Calculated properties

Q: What does r²SCAN give for an arsenic-for-silicon substitution (As<sub>Si</sub>) in cubic SrSi<sub>2</sub> (P4<sub>3</sub>32) (1 of 16 replaced)?
A: The lattice parameter a is 6.568 angstrom, the ⟨d⟩ from the doped site to its 3 NNs is 2.522 angstrom and the change in average atomic volume is 1.101 %.